Calculated properties

Q: What does GGA-PBE give for MnFeNi6 [P4/mmm] (+0.75% biaxial strain parallel to (001))?
A: The strain normal to the (001) plane is -0.841 %.

Q: What does GGA-PBEsol give for VW [I4_1/amd] (-1.5% biaxial strain parallel to (001))?
A: The strain normal to the (001) plane is 1.576 %.

Q: What does GGA-PBE give for In4GaAs2Sb3 [R3m] (+3% biaxial strain parallel to (001))?
A: The strain normal to the (001) plane is -1.675 %.

Task: estimate the r2SCAN meta-GGA result for CsAgF3 [I4/mcm] (+2.4% biaxial strain parallel to (001)).
Answer: strain normal to the (001) plane -1.704 %

Q: What does GGA-PBEsol give for WO3 [P4/nmm] (+0.75% biaxial strain parallel to (001))?
A: The strain normal to the (001) plane is -0.592 %.

Task: estimate the r2SCAN meta-GGA result for LaAu2Si2 [I4/mmm] (-0.5% biaxial strain parallel to (001)).
Answer: strain normal to the (001) plane 0.463 %

Task: estimate the GGA-PBEsol result for Sr2MnFeO6 [P4/mmm] (+0.75% biaxial strain parallel to (001)).
Answer: strain normal to the (001) plane -0.514 %

Task: estimate the GGA-PBEsol result for scheelite-type HfGeO4 (+1.5% biaxial strain parallel to (001)).
Answer: strain normal to the (001) plane -1.175 %

Task: estimate the r2SCAN meta-GGA result for Ag2Cu2Al3 [I4mm] (-0.5% biaxial strain parallel to (001)).
Answer: strain normal to the (001) plane 0.654 %

Q: What does r2SCAN meta-GGA give for Nb3Mo3C4 [P4mm] (-0.8% biaxial strain parallel to (001))?
A: The strain normal to the (001) plane is 0.499 %.

Q: What does GGA-PBEsol give for Sr2HfSnO6 [P4/m] (-1% biaxial strain parallel to (001))?
A: The strain normal to the (001) plane is 0.597 %.

Task: estimate the PBE+D3(BJ) result for ZnSe [P4/nmm] (-3% biaxial strain parallel to (001)).
Answer: strain normal to the (001) plane 4.691 %

Q: What does GGA-PBE give for KLiTe [P4/nmm] (-2% biaxial strain parallel to (001))?
A: The strain normal to the (001) plane is 1.853 %.

Q: What does GGA-PBE give for delta′-Ti2N [I4_1/amd] (-1.5% biaxial strain parallel to (001))?
A: The strain normal to the (001) plane is 0.870 %.

Q: What does GGA-PBE give for CuAu-I ordered In0.5Ga0.5As [P-4m2] (-0.75% biaxial strain parallel to (001))?
A: The strain normal to the (001) plane is 0.708 %.

Task: estimate the GGA-PBEsol result for ordered Si1.5Ge0.5C [I-4m2] (-1.5% biaxial strain parallel to (001)).
Answer: strain normal to the (001) plane 1.088 %